First-principles data

Within PBEsol, the TiTaO4(010) surface in Cmmm (13.5 Å film) is found to have a surface energy of 0.56 J/m².
the Au(110) surface in Fm-3m (17.2 Å film) was studied in EAM (force field), where its surface energy equals 0.67 J/m². Measurements on Au (Fm-3m) find a mean surface energy of 1.4 J/m² (solid-vapor).
Within PBEsol, the (110) surface of RuPt4 in I4/mmm (5.9 Å film) (remark: doubtful: it includes the strain energy of another functional's geometry) is found to have a surface energy of 2.52 J/m².
Within PBE, the B1 AlN(001) surface (8.1 Å film) is found to have a surface energy of 1.33 J/m².
The (100) surface of cassiterite (SnO2) (9.7 Å film) was studied in revPBE+D3(BJ) (remark: doubtful: it includes the strain energy of another functional's geometry), where its surface energy equals 1.49 J/m².
Within PBE, the TaNbCN(010) surface in Cm (9.0 Å film) is found to have a surface energy of 2.70 J/m².
The (001) surface of B20 NiSi in P213 (9.0 Å film) was studied in CHGNet 0.3.0 (machine-learned potential), where its surface energy equals 0.62 J/m².
the MgZn3O4(010) surface in Amm2 (3.9 Å film) was studied in rigid-ion Morse (force field), where its surface energy equals 3.05 J/m².
The (100) surface of baddeleyite (ZrO2) (15.2 Å film) was studied in rigid-ion Morse (force field), where its surface energy equals 2.68 J/m². Experiment gives ZrO2 (monoclinic, P21/c) a mean surface energy of 2.9 J/m² (surface enthalpy, hydrated surface, averaged over facets, calorimetry on nanoparticles).
Within EAM (force field), the L10 NiCu(110) surface (3.5 Å film) is found to have a surface energy of 2.78 J/m².
the δ-TaNi3(001) surface (13.5 Å film) was studied in LDA (VWN) (remark: doubtful: it includes the strain energy of another functional's geometry), where its surface energy equals 3.04 J/m².
the LiCuS(11-20) surface in P63/mmc (7.8 Å film) was studied in SevenNet-0 (machine-learned potential), where its surface energy equals 0.29 J/m².
Within MACE-MPA-0 (machine-learned potential), the Co2AlSi2(10-10) surface in P-3m1 (10.2 Å film) is found to have a surface energy of 2.12 J/m².
the MgZnSe2(11-20) surface in P3m1 (8.2 Å film) was studied in PET-OMAD-S (machine-learned potential), where its surface energy equals 0.37 J/m².
The (11-20) surface of WP in P-6m2 (9.6 Å film) was studied in MACE-MPA-0 (machine-learned potential), where its surface energy equals 2.20 J/m².
Within PET-MAD-S 1.6+D3(BJ) (machine-learned potential), the InScN2(010) surface in Pna21 (10.6 Å film) is found to have a surface energy of 1.82 J/m².
Within PBE, the zinc blende AlP(110) surface in F-43m (11.6 Å film) (remark: doubtful: it includes the strain energy of another functional's geometry) is found to have a surface energy of 0.90 J/m².
Within PBEsol, the Ga2NP(11-20) surface in P3m1 (7.0 Å film) is found to have a surface energy of 0.42 J/m².
Within r2SCAN, the (001) surface of CaMoO4 in I41/a (11.1 Å film) is found to have a surface energy of 0.56 J/m².
the ilmenite-type MgGeO3(0001) surface in R-3 (9.2 Å film) was studied in r2SCAN (remark: doubtful: it includes the strain energy of another functional's geometry), where its surface energy equals 1.15 J/m².
the ZnSnO3(001) surface in C2/m (11.8 Å film) was studied in rigid-ion Morse (force field), where its surface energy equals 1.06 J/m².
Within r2SCAN, the (11-20) surface of RbTiPBr2 in P-6m2 (6.3 Å film) (remark: doubtful: it includes the strain energy of another functional's geometry) is found to have a surface energy of 0.11 J/m².
the Mg2PtAg(110) surface in P4/mmm (8.8 Å film) was studied in PBEsol, where its surface energy equals 1.15 J/m².
The (100) surface of MgPb in C2/m (16.4 Å film) was studied in EAM (force field), where its surface energy equals 0.42 J/m².
the Zn6SeTe5(100) surface in C2 (12.7 Å film) was studied in SevenNet-0+D3(BJ) (machine-learned potential), where its surface energy equals 0.42 J/m².
Within PET-OMat-S (machine-learned potential), the PdSn4(110) surface in Ccce (8.6 Å film) is found to have a surface energy of 0.45 J/m².
Within MACE-MPA-0 (machine-learned potential), the (10-10) surface of NiCoS2 in P-3m1 (8.7 Å film) is found to have a surface energy of 0.40 J/m².
Within PBE, the (100) surface of CuBiOTe in P4/nmm (4.1 Å film) is found to have a surface energy of 0.24 J/m².
Within EAM (force field), the Ta2W(110) surface in P4/mmm (6.9 Å film) is found to have a surface energy of 2.12 J/m².
the half-Heusler TiNiSi(110) surface (5.9 Å film) was studied in MACE-MPA-0 (machine-learned potential), where its surface energy equals 2.02 J/m².
Within LDA, the FeBC(10-10) surface in P63mc (4.7 Å film) (remark: doubtful: it includes the strain energy of another functional's geometry) is found to have a surface energy of 2.19 J/m².
the MoNi(110) surface in P4/nmm (11.1 Å film) was studied in PBEsol (remark: doubtful: it includes the strain energy of another functional's geometry), where its surface energy equals 2.50 J/m².